r2SCAN+rVV10 gives the IrAl/Al₀.₆₇Sc₀.₃₃N/IrAl stack in short circuit ((0001)-oriented wurtzite film, Ir-terminated (001) electrodes) (8 cation planes thick, ordered alloy with zigzag chains of the rarer cation, CsCl-type IrAl strained to fit the film, abrupt single-domain model, polarized from bottom to top, with one N moved from the film's outermost layer into the electrode at the top interface, one per 83 Å², neutral cell, planes counted from the interface that the polarization points away from) (remark: not checked against measurements; the electrode is strained by up to 5.7%) an out-of-plane polar cation-anion offset in cation plane 1 of 0.43 Å, an out-of-plane polar cation-anion offset in cation plane 2 of 0.49 Å, an out-of-plane polar cation-anion offset in cation plane 3 of 0.49 Å, an out-of-plane polar cation-anion offset in cation plane 4 of 0.49 Å, an out-of-plane polar cation-anion offset in cation plane 5 of 0.48 Å and an out-of-plane polar cation-anion offset in cation plane 6 of 0.49 Å.
r2SCAN+rVV10 predicts that a shorted capacitor of polar (Pca21) Hf0.5Zr0.5O2 (111) between Ir(111) electrodes (6 cation planes thick, ordered alloy, fcc Ir strained to fit the film, abrupt single-domain model, polarization counted from cubic fluorite, polarized from bottom to top, with one O vacancy just under cation plane 6 from the bottom (by its place in the cubic fluorite), on a site that is fourfold in the bulk, one per 45 Å², neutral cell, planes counted from the interface that the polarization points away from) (remark: not checked against measurements) has an out-of-plane polar cation-anion offset in cation plane 1 of 0.09 Å, an out-of-plane polar cation-anion offset in cation plane 2 of 0.14 Å, an out-of-plane polar cation-anion offset in cation plane 3 of 0.13 Å, an out-of-plane polar cation-anion offset in cation plane 4 of 0.13 Å, an out-of-plane polar cation-anion offset in cation plane 5 of 0.10 Å and an out-of-plane polar cation-anion offset in cation plane 6 of 0.39 Å.